Mn6N (space group P-31m), -0.8% biaxial strain in the (0001) plane / r²SCAN / strain normal to the (0001) plane: 0.700 %
hexagonal Y2Ni2Te (yttrium nickel telluride) (space group P-6m2), -1% biaxial strain parallel to (0001) / r²SCAN / strain normal to the (0001) plane: 0.855 %